First-principles data

Compound, Space group, Case, Method, Remark, Result
hexagonal Mo3AsP2, No. 187, on the lattice of Ta3AsP2, r²SCAN, -, nearest-neighbor distance averaged over all atoms 2.540 Å; mean bond length between the Mo site and its 6 nearest neighbours 2.561 Å
tetragonal Au2MgCaSi, No. 119, on the lattice of CaMgAu2Al, r²SCAN, -, nearest-neighbor distance averaged over all atoms 2.766 Å; mean bond length between the Si site and its 8 nearest neighbours 2.813 Å
trigonal Zn3PbS3Te, No. 156, on the lattice of HgZn3S3Te, r²SCAN, -, nearest-neighbor distance averaged over all atoms 2.381 Å; mean bond length between the Pb site and its 4 nearest neighbours 2.748 Å
cinnabar (mercuric sulfide), -, "+3% biaxial strain in the (0001) plane, other dimensions held", r2SCAN+D3(BJ), -, nearest-neighbor distance averaged over all atoms 2.378 Å; shortest bond length from S to its first coordination sphere 2.378 Å; maximum first-shell bond length around sulfur 2.378 Å
tetragonal AlGa2NP2, No. 119, "-3.6% biaxial strain in the (001) plane, other dimensions held", r²SCAN, -, nearest-neighbor distance averaged over all atoms 2.140 Å; shortest bond length from N to its first coordination sphere 2.017 Å; maximum first-shell bond length around nitrogen 2.017 Å
rhombohedral LaBN2, No. 166, "-2.25% biaxial strain in the (10-10) plane, other dimensions held", r²SCAN, -, nearest-neighbor distance averaged over all atoms 1.622 Å; shortest bond length from B to its first coordination sphere 1.329 Å; maximum first-shell bond length around boron 1.329 Å
Ca2ZrFeO6, Fm-3m, on the lattice of Ba2ZrFeO6, r²SCAN, -, nearest-neighbor distance averaged over all atoms 2.161 Å; mean bond length between the Ca site and its 12 nearest neighbours 2.875 Å
HfZr3Au4Al4, Imm2, -, r²SCAN, "doubtful: the cells may differ in a second way, such as a distortion that only some of them made, so their differences needn't come from the stated change", nearest-neighbor distance averaged over all atoms 2.665 Å